We ran isotropic Eliashberg theory in r²SCAN on Ti5Sn3O (P6_3/mcm) and found that its T_c (isotropic Migdal–Eliashberg) is 0.3 K. We ran Boltzmann equation in the hybrid HSE06 on Ca3Al2As4 (C2/c) (temperature: 300) and found that its orientationally averaged κ_ph at T = 300 K from the BTE with HSE06 force constants is 1.95 W/m-K, its smallest eigenvalue of κ_lat (HSE06, phonon BTE, T = 300 K) is 1.53 W/m-K, its HSE06 Boltzmann-transport lattice thermal conductivity anisotropy (highest/lowest direction) at 300 K is 1.44, its mean frequency-normalised phonon linewidth at 300 K from HSE06 Boltzmann transport is 1.90 % and its relative coherence contribution to the lattice thermal conductivity at 300 K (BTE, HSE06) is 12.93 %. We ran r²SCAN+rVV10 on CdIn2Se4 (I-42m) and found that its density ρ is 5.50 g/cm³, its E_hull (compound itself excluded from the hull) is -23 meV per atom and its cohesion energy is 3.20 eV atom⁻¹. Experiment gives CdIn2Se4 (tetragonal pseudocubic, P-42m) a density of 5.54 g/cm³. We ran r²SCAN+rVV10 on pyrite-type SnO2 and found that its E_f is -1.87 eV atom⁻¹. Experimentally, SnO2 (tetragonal, P42/mnm) has a formation enthalpy of -577.6 kJ/mol (298.15 K).